Calculations on the reaction O-H* + Al(iBu)3 → O-Al(iBu)2* + isobutane (Al(iBu)3 = triisobutylaluminium) on amorphous SiO2 with 4.1 OH per nm² (1.45 nm² cell, gas at 10 Pa) with transition-state theory on optB88-vdW//r²SCAN+rVV10 (remark: not checked against measurements; one patch of a glass that a learned potential made; the reference surface relaxed to a lower form; the slab has a lower form) yield a lg(k_des/s⁻¹) for gaseous product desorption, T = 250 °C of 12.2.
With transition-state theory on optB88-vdW//r²SCAN+rVV10, we obtain for the reaction O-H* + HBpin → O-B(pin)* + H2 (HBpin = pinacolborane) on amorphous Al2O3 with 7.2 OH per nm² (1.11 nm² cell, gas at 10 Pa) (remark: not checked against measurements; one patch of a glass that a learned potential made; other bonds change too; the slab has a lower form) a lg(k_des/s⁻¹) for gaseous product desorption, T = 250 °C of 13.0.